According to rev-vdW-DF2, subsurface interstitial B under the Mo(100) surface (1.3 B atoms/nm², most stable site up to 2.15 Å deep) (remark: a host atom moved far off its site; metastable, as a structure with a displaced host atom lies lower) has a z(B) − z(top atoms of clean surface) of -0.72 angstrom, a closest boron–molybdenum contact distance of 2.17 angstrom and an AIM atomic charge q_B of -0.85 e.